4H-SiC (space group P6₃mc) in which V replaces 6.25% of the Si atoms (3.0×10²¹ cm⁻³), periodic array of neutral dopants, site beside 4 C (quasi-cubic), at the undoped r2SCAN lattice, no spin-orbit coupling by r²SCAN (remark: not checked against measurements) → calculated mean energy of the lowest majority-spin impurity band in the gap above the valence band edge 1.44 eV, calculated lower edge of the lowest majority-spin in-gap impurity band relative to the VBM 1.37 eV, calculated majority-spin lowest impurity band in the gap, top above the valence band maximum 1.56 eV, occupation of the lowest majority-spin impurity-derived band between the VBM and CBM 89 %, V character of the lowest majority spin in-gap impurity band 84 %, weight on atoms neighboring V of the lowest majority-spin impurity band in the band gap 3 %
rutile GeO2 (P42/mnm) with Mo on 4.17% of the Ge sites (1.5×10²¹ cm⁻³), periodic array of neutral dopants, at the undoped r2SCAN lattice, no spin-orbit coupling by LAK on r2SCAN geometries (remark: not checked against measurements) → calculated mean energy of the lowest majority-spin impurity band in the gap above the valence band edge 0.91 eV, calculated lower edge of the lowest majority-spin in-gap impurity band relative to the VBM 0.90 eV, calculated majority-spin lowest impurity band in the gap, top above the valence band maximum 0.92 eV, occupation of the lowest majority-spin impurity-derived band between the VBM and CBM 100 %, Mo character of the lowest majority spin in-gap impurity band 79 %, weight on atoms neighboring Mo of the lowest majority-spin impurity band in the band gap 7 %
O-doped InAlP₂ (P4̅m2), 3.12% O_P, 6.8×10²⁰ cm⁻³, atomically ordered alloy, neutral dopants on a regular lattice, r2SCAN cell of the dopant-free crystal, SOC off by TASK on r2SCAN geometries (remark: not checked against measurements) → calculated mean energy of the lowest majority-spin impurity band in the gap above the valence band edge 0.65 eV, calculated lower edge of the lowest majority-spin in-gap impurity band relative to the VBM 0.53 eV, calculated majority-spin lowest impurity band in the gap, top above the valence band maximum 0.70 eV, occupation of the lowest majority-spin impurity-derived band between the VBM and CBM 100 %, O character of the lowest majority spin in-gap impurity band 12 %, weight on atoms neighboring O of the lowest majority-spin impurity band in the band gap 37 %
HfS₂ (P-3m1) with 4.17% of the Hf sites occupied by Nb (6.2×10²⁰ cm⁻³), bulk layered crystal, periodic array of neutral dopants, at the undoped r2SCAN+rVV10 lattice, site symmetry 2/m, no spin-orbit coupling by TASK on r2SCAN+rVV10 geometries (remark: not checked against measurements; another form is close in energy, and other methods may prefer it) → calculated mean energy of the lowest majority-spin impurity band in the gap above the valence band edge 1.00 eV, calculated lower edge of the lowest majority-spin in-gap impurity band relative to the VBM 0.95 eV, calculated majority-spin lowest impurity band in the gap, top above the valence band maximum 1.03 eV, occupation of the lowest majority-spin impurity-derived band between the VBM and CBM 100 %, Nb character of the lowest majority spin in-gap impurity band 62 %, weight on atoms neighboring Nb of the lowest majority-spin impurity band in the band gap 17 %